crystal  symmetry  theory  mean atomic volume [Å³/atom]
LuYO3  P3m1  GGA-PBE  13.4
SnPb3Se4  P4/mmm, no. 123  rSCAN  28.8